With r²SCAN, we obtain for V$_\text{N}$[0] in ScY$_2$N$_3$ [No. 71] (N-rich conditions) a defect formation energy of 2.78 eV.
With r²SCAN, we obtain for GaNbGe(131) [No. 63] an adsorption energy of whole N2 in r2SCAN of -0.88 eV.
Calculations on SnP$_2$S$_6$ [No. 146] with HSE06+D3 yield a volume of 21.5 Å³/atom.
With r²SCAN+rVV10, we obtain for GaCaN [No. 129] an energy of formation of -0.91 eV/atom.
Calculations on Na$_3$SbSe$_3$ [No. 198] with r²SCAN+rVV10 yield a bulk modulus of 24 GPa.
Calculations on InIrY$_4$ [No. 216] with r²SCAN yield a volume of 26.7 Å³/atom.
With optB86b-vdW, we obtain for MoPt$_{17}$O$_{36}$ [No. 164] a calculated band gap of 0.12 eV.
With r²SCAN, we obtain for ordered Hf$_{0.75}$Ti$_{0.25}$C [No. 221] a net moment of 0.00 μB/atom.
Calculations on Cl$_\text{i}$ in MoZr$_4$C$_5$ [No. 166] with r²SCAN (remark: with one C atom pushed out of its site) yield a volume that one added Cl atom takes up of 30.3 Å³.
With r²SCAN+rVV10, we obtain for La$_5$Ge$_2$C$_2$(100) [No. 62] a surface energy of 0.94 J/m2.
With band alignment in G0W0 (on r²SCAN's bands), we obtain for MoGa$_2$O$_6$(110) [No. 136] an ionisation energy by G0W0 of 8.59 eV and an electron affinity by G0W0 at the most stable face of 6.56 eV.
Calculations on ZnSb$_2$Te$_4$ [No. 166] with HSE06 yield a calculated band gap of 0.25 eV.